Calculated properties

Crystal; System; Method; Remark; ΔE of ligand uptake [eV]
six-coordinate site of α-AlF3(01-12); reaction Al* + F* + H(Me2amd)(g) → Al(Me2amd)* + HF(g) (Me2amd = N,N'-dimethylacetamidinate) at a top Al atom (originally bonded to 6 F), 1.92 nm² cell; HSE06-D3(BJ)//r²SCAN+rVV10; not checked against measurements; -0.92